crystal	system	functional	remark	result
gaseous SiHFClI⁻	doublet, anion of: chlorofluoroiodosilane	ωB97X-D3(BJ)	-	interatomic distance d(Si-H) 1.494 Å; interatomic distance d(Si-F) 1.631 Å; interatomic distance d(Si-Cl) 2.214 Å; interatomic distance d(Si-I) 2.742 Å; angle between the Si–Cl and Si–F bonds 98 °; angle between the Si–Cl and Si–H bonds 98 °
fourth transition state in the aqueous oxidation of the Si-H bond of Si(OH)F2-H by peracetic acid	3 further explicit waters, etchant at 1 mol/L, multistep oxidation; at this point: H-O forms, Si-H breaks and O-O breaks	B3LYP-D4/C-PCM	-	Si-H bond distance (bond to the leaving group) 1.574 Å; abs(ν_imag) 755 1/cm
first transition state in the aqueous cleavage of the Si-H bond of Si(SiH3)(SnH3)(OH)-H (a cluster model of SiGeSn) by OH⁻	3 further explicit waters, etchant at 1 mol/L, associative path; at this point: Si-O forms	B3LYP-D4/C-PCM	-	Si-H bond distance (bond to the leaving group) 1.508 Å; abs(ν_imag) 94 1/cm; Si-O distance (forming bond) 2.483 Å; ∠(incoming group···central atom–leaving group) 175 °
first transition state in the aqueous cleavage of the Si-H bond of Si(GeH3)3-H (a cluster model of SiGe) by OH⁻	3 further explicit waters, etchant at 1 mol/L, associative path; at this point: Si-O forms	B3LYP-D4/C-PCM	-	Si-H bond distance (bond to the leaving group) 1.481 Å; abs(ν_imag) 113 1/cm; Si-O distance (forming bond) 2.423 Å; ∠(incoming group···central atom–leaving group) 76 °
the first transition state in the aqueous cleavage of the Si-H bond of Si(GeH3)(OH)2-H (a cluster model of SiGe) by OH⁻	3 further explicit waters, etchant at 1 mol/L, associative path; at this point: Si-O forms	B3LYP-D4/C-PCM	-	Si-H bond distance (bond to the leaving group) 1.503 Å; abs(ν_imag) 184 1/cm; Si-O distance (forming bond) 2.378 Å; ∠(incoming group···central atom–leaving group) 175 °
reactant complex of the gas-phase oxidative addition Ru(CH3)Cp(CO) + SiH2Cl2 → RuH(SiHCl2)(CH3)Cp(CO)	spin multiplicity 1	ωB97X-D3(BJ)	-	silicon–hydrogen distance for the bond that the reaction cleaves 1.48 Å; Mayer bond order for the silicon–hydrogen bond that undergoes cleavage in the reaction 0.95; Ru–Si distance (bond formed in the reaction) 2.40 Å; Ru–Si Mayer BO (bond made in the reaction) 0.67; Ru–H distance (bond formed in the reaction) 3.26 Å; Ru–H Mayer BO (bond made in the reaction) 0.00
gaseous SiH2(OMe)2	name: dimethoxysilane	ωB97X-D3(BJ)	-	Si–H distance (center to ligand) 1.482 Å; Si–O distance (center to ligand) 1.640 Å; ∠H–Si–H 113 °; smallest ∠(H–Si–O) 105 °; maximum H–Si–O valence angle 111 °; ∠O–Si–O 113 °
intermediate in the aqueous cleavage of the Si-H bond of SiH(SiH3)2-H (a cluster model of silicon) by OH⁻	no further explicit waters, etchant at 1 mol/L, associative path; at this point: adduct	B3LYP-D4/C-PCM	-	Si-H bond distance (bond to the leaving group) 1.487 Å; Si–O bond distance (new bond) 1.759 Å; entering group–reaction centre–leaving group bond angle 94 °
gaseous SiH3(CH2tBu)⁺	doublet, cation of: (neopentyl)silane	ωB97X-D3(BJ)	-	Si–H distance (center to ligand) 1.473 Å; Si–C distance (center to ligand) 2.050 Å; smallest ∠(C–Si–H) 100 °; maximum C–Si–H valence angle 105 °; ∠H–Si–H 115 °
the transition state of the gas-phase oxidative addition RhCl(PF3) + SiH4 → RhH(SiH3)Cl(PF3)	triplet path, step 2 of 2	ωB97X-D3(BJ)	-	silicon–hydrogen distance for the bond that the reaction cleaves 3.49 Å; Mayer bond order for the silicon–hydrogen bond that undergoes cleavage in the reaction 0.00; Rh–Si distance (bond formed in the reaction) 2.31 Å; Rh–Si Mayer BO (bond made in the reaction) 1.00; Rh–H distance (bond formed in the reaction) 1.67 Å; Rh–H Mayer BO (bond made in the reaction) 0.85
gaseous SiH3(SMe)	name: (methanethiolato)silane	ωB97X-D3(BJ)	-	Si–H distance (center to ligand) 1.480 Å; interatomic distance d(Si-S) 2.119 Å; smallest ∠(H–Si–H) 108 °; largest H–Si–H bond angle 110 °; smallest ∠(H–Si–S) 107 °; maximum H–Si–S valence angle 111 °
gaseous SiHMe(OEt)⁻	singlet, anion of: ethoxohydrido(methyl)silicon	ωB97X-D3(BJ)	-	Si–H distance (center to ligand) 1.564 Å; Si–C distance (center to ligand) 1.957 Å; interatomic distance d(Si-O) 1.751 Å; angle between the Si–C and Si–H bonds 95 °; angle between the Si–C and Si–O bonds 101 °; angle between the Si–H and Si–O bonds 97 °
abstraction saddle point of the gas-phase reaction SiHCl3 + CF3 → SiCl3 + CHF3	on the doublet potential energy surface	ωB97X-D3(BJ)	-	Si-H distance (breaking bond) 1.60 Å; Mayer bond order for the Si-H bond being cleaved 0.68; C-H distance (forming bond) 1.55 Å; Mayer bond order of the incipient C···H bond 0.31
first transition state in the aqueous oxidation of the Si-H bond of Si(NH2)3-H (a cluster model of hydrogen-rich nitride or polysilazane) by peracetic acid	3 further explicit waters, etchant at 1 mol/L, multistep oxidation; at this point: Si-O forms	B3LYP-D4/C-PCM	the vibrations don't confirm a saddle	Si-H bond distance (bond to the leaving group) 1.483 Å; Si-O distance (forming bond) 2.071 Å; ∠(incoming group···central atom–leaving group) 74 °
gaseous SiH(NHtBu)2⁻	singlet, anion of: bis(tert-butylamido)hydridosilicon	ωB97X-D3(BJ)	-	Si–H distance (center to ligand) 1.542 Å; shortest centre–ligand Si–N bond distance 1.807 Å; longest center-to-ligand Si–N distance 1.845 Å; smallest ∠(H–Si–N) 92 °; maximum H–Si–N valence angle 99 °; ∠N–Si–N 105 °
gaseous SiHF2I⁺	doublet, cation of: difluoroiodosilane	ωB97X-D3(BJ)	-	interatomic distance d(Si-H) 1.456 Å; Si–F distance (center to ligand) 1.558 Å; interatomic distance d(Si-I) 2.578 Å; ∠F–Si–F 115 °; angle between the Si–F and Si–H bonds 116 °; angle between the Si–F and Si–I bonds 100 °